At the rVV10 level, trigonal TiSSe (P3m1, no. 156) (remark: without LO-TO splitting) shows a top zone-centre optical mode of 354 cm⁻¹.
According to PBEsol, monoclinic ordered AlGe₀.₅Si₀.₅ (Cm, no. 8) (remark: without LO-TO splitting) has a top zone-centre optical mode of 306 cm⁻¹.